r²SCAN on HSE06 geometries gives Cr incorporated on the Al sublattice (CrAl) in AlN (charge -2, spin 5/2, about C3v symmetry, nucleus: N with 3 Al at 1.82 Å and 1 Cr at 2.13 Å, 2.13 Å from the atom with the most spin) (remark: in a test radical the isotropic part was over 25% off the all-electron value) an a_iso(¹⁴N) of -0.63 MHz and a ¹⁴N anisotropic hyperfine constant b (A∥ = a + 2b) of -0.25 MHz.